{"compound": "hexagonal hafnium diboride (HfB2)", "space_group": "P6/mmm, no. 191", "system": "AlB2-type structure, in tension along [2-1-10], other stresses relaxed", "method": "r²SCAN", "remark": "past the first instability in r2SCAN", "E_strain at tensile strain ε = 12.5% [meV per atom]": 215.7, "E_strain at tensile strain ε = 15% [meV per atom]": 294.0, "E_strain at tensile strain ε = 17.5% [meV per atom]": 378.5, "E_strain at tensile strain ε = 20% [meV per atom]": 467.1, "E_strain at tensile strain ε = 22.5% [meV per atom]": 558.3, "E_strain at tensile strain ε = 25% [meV per atom]": 650.3}
{"compound": "CoSi2(111) with an Si-Co-Si surface trilayer, originally bare, with an adsorbed I density of 8.2 atoms nm⁻²", "system": "reaction I(g) → I(surface), 1.10 nm² cell", "method": "RPBE//r2SCAN+rVV10", "remark": "not checked against measurements", "coverage-averaged reaction energy, 0 → this coverage [eV]": -1.55}
{"compound": "amorphous In-Ga oxide (In:Ga = 1:5)", "system": "O atom (bonded to 1 In and 3 Ga; to 1 In and 2 Ga without the defect; 3.89 Å from the defect) at an O vacancy (charge +2; the missing O was bonded to 3 Ga; nearest metals Ga at 2.1 Å, Ga at 2.3 Å, Ga at 2.7 Å, Ga at 2.7 Å and Ga at 3.8 Å)", "method": "LAK on r2SCAN geometries", "remark": "such values missed their lab check; a learned potential made the glass", "C_Q(¹⁷O) [MHz]": -1.69}
{"compound": "amorphous oxide with a metal composition of In:Ga:Zn = 3:2:1", "system": "Ga atom (bonded to 4 O; 3.23 Å from the defect) at interstitial H (charge -1; as H on metal; nearest metals Ga at 1.6 Å, Zn at 1.8 Å, Ga at 2.9 Å, Ga at 3.2 Å and In at 3.4 Å)", "method": "HSE06 on r2SCAN geometries", "remark": "such values missed their lab check; a learned potential made the glass; usually not the lowest form at this charge", "C_Q (e²qQ/h) of ⁷¹Ga [MHz]": -22.3}
{"compound": "cubic scandium trialuminide (Al3Sc)", "space_group": "Pm-3m, no. 221", "system": "free-standing 0.71 nm thick (111) film, 3 atomic layers, with 3.5 Cl atoms/nm² adsorbed in an ordered layer on the top face, 300 K, current along [10-1]", "method": "PBEsol on rescaled r2SCAN geometries", "remark": "not checked against measurements; for the clean film: very sensitive to the Fermi level", "ballistic conductance ratio G/G_clean (same crystallographic direction)": 1.05}
{"compound": "Ru(0001), with a quarter layer of O in hcp hollows (2×2)", "system": "Cl atom (in Cl4W; bonded to W, and to Ru of the surface) of reacted WCl6 (split into Cl4W (on O and Ru) and 2 × Cl (on Ru)), coverage 0.99 per nm²", "method": "r2SCAN on r2SCAN+rVV10 geometries", "remark": "other products may be lower", "atoms-in-molecules (AIM) charge on Cl in the ground state [e]": -0.44, "Bader charge of Cl with the core hole (hole charge included) [e]": 0.01, "Bader electron gain ΔN of the adsorbate in response to core ionization (overestimates the transferred charge)": 0.76}
{"compound": "hafnium tetrakis(dimethylamide) on bare TiC(100)", "system": "coverage 0.82 per nm², intact", "method": "rev-vdW-DF2", "remark": "the same calculation in r2SCAN+rVV10 missed its lab check", "adsorption energy, defined as E(adsorbate/surface) − E(surface) − E(free adsorbate) [eV]": -2.32}
{"compound": "bulk SiGe (F-43m) in which Mg substitutes for 6.25% of the Ge (N_Mg = 1.5×10²¹ cm⁻³)", "system": "ordered alloy, periodic array of neutral dopants, at the undoped r2SCAN lattice, no spin-orbit coupling", "method": "r²SCAN", "remark": "the same calculation in HSE06 missed its lab check", "theoretical E_g(charged) − E_g(neutral) for the undoped host with as many holes in jellium [eV]": 0.064, "m*_h,opt of the undoped host at matched carrier density with jellium compensation [m_0]": 0.394, "ħω_p (unscreened, undoped host with jellium background, equal hole density) [eV]": 3.20}
{"compound": "bare Cu(111) surface", "system": "C atom (bonded to O and Co, and to Cu of the surface; one of 2 alike) of intact adsorbed Co(CO)3(NO), coverage 1.14 per nm²", "method": "RPBE ΔSCF on r2SCAN+rVV10 geometries", "remark": "not checked against measurements", "C 1s CLS with the bare substrate's work function added, vs. gaseous Co(CO)3(NO) (C site bonded to O and Co) [eV]": -2.95}
{"compound": "GaN with dual cation substitution by Ca (16.7%) and Hf (16.7%) in the layered-hexagonal (h-BN-type) phase, layers held planar", "system": "clamped to the wurtzite phase's (0001) plane at 0% biaxial strain, one quasi-random Ga32Ca8Hf8N48 cell", "method": "r2SCAN+rVV10", "volume/cation [Å^3]": 24.30, "c/a ratio": 1.496, "mean biaxial stress (tension positive) [GPa]": -13.8}
{"compound": "isolated Pt adatom on an unsupported 1T-ZrSe2 monolayer", "method": "r2SCAN+rVV10", "remark": "depends on the cell's size; such values missed their lab check", "(-/2-) charge transition level above the VBM [eV]": 1.19, "(-/2-) charge transition level below the CBM [eV]": -0.35, "ε(-1/-2) − E_vac [eV]": -4.80}
{"compound": "perovskite BaTiO3 with 1 K for Ba and 1 Nb for Ti in 8 formula units", "system": "one quasi-random cell, stress-free, space group Cm, pseudocubic axes a ≤ b ≤ c", "method": "LDA", "remark": "the same calculation in r2SCAN+rVV10 missed its lab check; the cell is polar, so this may be a frozen ferroelectric's response", "ω_soft (E ∥ a) [cm^-1]": 153, "frequency of the b-polarised soft phonon [cm^-1]": 162, "polar soft-mode frequency ω_SM along c [cm^-1]": 162, "Δε_soft/ε_ion along a": 0.22, "fraction of the b-axis ionic permittivity due to the soft mode": 0.16, "soft-mode dielectric strength normalised to the sum over all polar phonons (E ∥ c)": 0.16}
{"compound": "amorphous In-Ga-Zn oxide (In:Ga:Zn = 2:1:2)", "system": "O atom (neighbours Ga at 1.85 Å (which has 4 O), Ga at 1.85 Å (4 O), In at 2.31 Å (5 O); 2.44 Å from the defect) at an O vacancy (charge 0; the missing O was bonded to 2 In and 2 Ga; nearest metals In at 1.9 Å, Ga at 2.1 Å, Ga at 2.2 Å, In at 2.4 Å and Zn at 2.9 Å), 1 eV broadening, energy scale calibrated to ZnO's measured peak", "method": "r2SCAN with a full core hole", "remark": "not checked against measurements; a learned potential made the glass; it may ionize in a larger cell", "absolute height of the 1st of 4 peaks in the oxygen K-edge absorption spectrum [Mb]": 0.85, "O K-edge absorption cross section at the 2nd of 4 peaks [Mb]": 0.76, "O K-edge XANES peak cross-section (peak 3 of 4) [Mb]": 0.47, "peak absorption cross section σ_peak at the oxygen K edge (4th peak out of 4) [Mb]": 0.44}
{"compound": "La-doped antipolar orthorhombic Pbca Hf0.5Zr0.5O2 with 12.5% La on the cation sites and 3.12% charge-compensating O vacancies on the O sites", "system": "clamped to the polar phase's (001) plane at -2% biaxial strain, in its own lowest orientation, one quasi-random Hf14Zr14La4O62 cell", "method": "r²SCAN", "remark": "not checked against measurements", "relative phase energy with the monoclinic film taken as zero [meV per formula unit]": -27.0}
{"compound": "α-quartz GeO2", "space_group": "P3121", "system": "vacancy of Ge, net spin 0 μB at charge 0 and 1 μB at charge -1, in a metastable form at charge -1", "method": "DD-r2SCAN", "remark": "one charge is never the lowest (negative U)", "configuration-coordinate difference ΔQ between the q = 0 and q = -1 equilibrium geometries [amu^½ Å]": 6.71, "maximum atomic displacement between charge states 0 and -1 [Å]": 0.39}
{"compound": "C-doped GaAlAs2 (P-4m2, 1.4×10²¹ cm⁻³, 6.25% of As sites substituted)", "system": "ordered alloy, periodic array of neutral dopants, at the undoped r2SCAN lattice, no spin-orbit coupling", "method": "r²SCAN", "remark": "not checked against measurements", "E_c(Γ) − E_CBM in the undoped host [eV]": 0.074, "change in Γ-valley energy upon doping, measured from the conduction band edge [eV]": -0.115, "height of the conduction valley at 0.94 of the Γ-to-M distance above the conduction band minimum in the pristine host [eV]": 0.303, "doping-induced change in the energy of the conduction valley at 0.94 of the way along Γ→M relative to the CBM [eV]": 0.048}
{"compound": "B_Si–H complex near the SiO2/Si(001) interface (model 3)", "system": "1.8 Å into the Si from interface 1", "method": "r²SCAN", "remark": "one site in one model; the passivant doesn't stay bonded at the defect; its depth differs with its charge; this method missed its lab check", "equilibrium Si-H bond length, charge state 0 [Å]": 1.462, "ω_e of the Si-H stretch, charge state 0 [cm^-1]": 2330, "anharmonic Si-H stretch wavenumber, charge state 0 [cm^-1]": 2267, "harmonic ν̃(Si–D) for defect charge 0 [cm^-1]": 1676, "anharmonic Si-D stretch wavenumber at charge state 0 [cm^-1]": 1644}
{"compound": "a single S adatom on Mo(100)", "method": "PBEsol", "remark": "the same calculation in r2SCAN+rVV10 missed its lab check on barriers", "E_a for hopping along the fast-diffusion direction [eV]": 1.090}
{"compound": "cubic ruthenium monosilicide (RuSi)", "space_group": "Pm-3m, no. 221", "system": "migration of the Ag interstitial", "method": "optB86b-vdW on r2SCAN geometries", "remark": "not checked against measurements; sensitive to the numerical settings", "E_m (3D) [eV]": 1.49, "dissolution energy of Ag at the rate-limiting saddle point (reference: bulk silver) [eV]": 9.11}
{"compound": "otherwise clean GaSb(110) surface", "system": "reaction C2H5* + H* → C2H6(g) (recombinative desorption) at two top atoms that face each other across a trough (Ga-C2H5 and Sb-H), 1.58 nm² cell", "method": "RPBE//r2SCAN+rVV10", "remark": "not checked against measurements", "net reaction energy to the desorbed, separated products [eV]": -1.27, "E_rxn, adsorbed final state, no desorption [eV]": -1.10, "desorption energy of the gas-phase product [eV]": -0.17}
{"compound": "gas-phase dissociative ionization e⁻ + AsCl2(hmds) → AsCl(hmds)⁺ + Cl + 2 e⁻", "system": "hmds: bis(trimethylsilyl)amido", "method": "B2GP-PLYP-D3(BJ)//ωB97X-D3(BJ)", "remark": "not checked against measurements", "reaction threshold energy from thermochemistry at 0 K [eV]": 9.84}
{"compound": "cubic yttria", "space_group": "Ia-3, no. 206", "system": "substitutional N on the O site neighboring a missing Y atom, charge +1, spin 1/2, on the Y site with 6 O at a mean 2.28 Å, about C1 symmetry, nucleus: O with 1 N at 1.36 Å and 3 Y at 2.43 to 2.74 Å, 1.36 Å from the atom with the most spin, mean of 2 alike", "method": "HSE06", "spin-up minus spin-down p occupation in the atom's PAW sphere [electrons]": 0.107}
{"compound": "tetragonal zirconium orthosilicate (ZrSiO4)", "space_group": "I4_1/amd, no. 141", "system": "substitutional Cr on the Si site", "method": "HSE06", "remark": "less sure for a partly filled d or f shell; the host's gap may be too narrow; this method missed its lab check", "(-/2-) charge transition level above the VBM [eV]": 5.47, "(-/2-) charge transition level below the CBM [eV]": 0.99}
{"compound": "antipolar orthorhombic (Pbca) HfO2 with Y on 6.25% of the cation sites and H on 3.12% of the anion sites", "system": "stress-free, one quasi-random Hf30Y2O62H2 cell", "method": "r2SCAN+rVV10", "effective coordination number of H": 3.0, "mean bond length at H sites [Å]": 2.146}